Task: estimate the PBE0-D3(BJ)//ωB97X-D3(BJ) result for the gas-phase dissociative electron attachment e⁻ + FeCp(CO) → Fe(CO)⁻ + Cp (remark: not checked against measurements).
Answer: thermochemical threshold E$_{th}$(0 K) 3.09 eV

Q: What does harmonic transition-state theory on r2SCAN+rVV10//rev-vdW-DF2 give for the H-transfer step from adsorbed CH$_2$CHCHO to the Cu(111) surface, CH$_2$CHCHO* → CHCHCHO* + H* (remark: the same calculation in rev-vdW-DF2 missed its lab check on barriers)?
A: The log10 of the rate constant of the forward reaction in s⁻¹ at 200 °C is 0.8, the log10 of the rate constant of the forward reaction in s⁻¹ at 300 °C is 3.0, the log10 of the rate constant of the forward reaction in s⁻¹ at 400 °C is 4.6, the log10(k$_{rev}$/s⁻¹) at 300 °C, per site at unit coverages is 6.4 and the log10 of the fraction of gas-phase collisions with the surface that lead to reaction at 300 °C is -3.7.

Task: estimate the transition-state theory on r2SCAN+rVV10 result for the reaction C3H9Si* + H2 → C3H10Si + H* at a full inhibitor layer of (diethylamino)trimethylsilane (bound by SiMe3(NEt2) + H* → SiC3H9* + C4H11N; 0.7 per nm²) on model SiOCH: methylated a-SiO$_2$, 2.8 Si-CH$_3$ nm⁻², 1.4 OH nm⁻² (supercell area 1.45 nm², p$_{gas}$ = 10 Pa) (remark: this method missed its lab check on layers' densities and losses; one patch of a glass that a learned potential made; the slab may have a lower form).
Answer: log10(net TOF / s⁻¹) at 150 °C, without competing reactions -28.1, log10(net TOF / s⁻¹) at 250 °C, without competing reactions -22.2, log10(net TOF / s⁻¹) at 350 °C, without competing reactions -18.2 and log10(net TOF / s⁻¹) at 450 °C, without competing reactions -15.3

Task: estimate the ωB97M-V/SMD//B3LYP-D4 result for Ge-H cleavage by HF$_2$⁻(aq) in Ge(OH)$_3$-H (associative attack at 1 molar etchant, with 3 more water molecules included explicitly) (remark: this method missed its lab check; ωB97M-V's barriers for Ge and SiGe are far above those from measured etch rates).
Answer: effective activation Gibbs energy at 25 °C (maximum rise above the lowest preceding minimum, reactants included) 112.4 kJ mol⁻¹, log10 of the reaction rate per bond in 1/s from the Eyring equation at 25 °C with 1 M etchant -6.9 and base-10 logarithm of the second-order rate constant per bond in L/(mol·s) from the Eyring equation at 25 °C and infinite dilution -6.9